First-principles data

Q: What does r2SCAN with half a core hole give for an O atom (neighbours Ga at 1.84 Å (which has 4 O), In at 2.13 Å (5 O), In at 2.18 Å (6 O); 2.51 Å from the defect) at an O vacancy (charge 0; the missing O was bonded to 1 In and 2 Ga; nearest metals Ga at 1.5 Å, Ga at 1.7 Å, In at 2.2 Å, Ga at 3.5 Å and Ga at 3.6 Å) in amorphous In-Ga-O with In:Ga = 1:5 (remark: such values missed their lab check; a learned potential made the glass)?
A: The shift in the O K-edge absorption threshold with respect to the same atom without the defect is -0.64 eV and the O K-edge absorption centroid shift relative to the same atom without the defect is -0.28 eV.

Task: estimate the r²SCAN result for the lithium–titanium complex (Li_i–Ti_Hf) in baddeleyite-type HfO2 (net spin 1 μB at charge 0 and 2 μB at charge -1) (remark: such energies were too low in their lab check).
Answer: vertical absorption energy for exciting an electron from the defect at charge -1 to the conduction band 1.31 eV

Task: estimate the LDA result for In/Lu co-substituted wurtzite AlN with cation-site fractions of 4.17% In and 4.17% Lu (stress-free, one quasi-random Al44In2Lu2N48 cell, lowest unconstrained path found for polarization reversal in 48 formula units) (remark: not checked against measurements).
Answer: polarization switching barrier 86.5 meV per formula unit

Q: What does r2SCAN on HSE06 geometries give for the yttrium–aluminum complex (Y_La–Al_La) in A-type La2O3 (charge +1, spin 1/2, about C1 symmetry, nucleus: La with 7 O at 2.34 to 2.84 Å, 4.62 Å from the atom with the most spin) (remark: a lower, rearranged state exists)?
A: The net spin within the atom's Voronoi cell is 0.004 electrons.